First-principles data

bare W(110), butylphosphonic acid adsorbed, 1.13 nm² cell | r²SCAN+rVV10 | shortest adsorbate–surface O–W distance (O of the adsorbate, W of the surface) 2.05 Å | maximum relative elongation of the molecule's O–H bonds on adsorption 4 % | adsorbate net charge from Bader analysis -0.10 e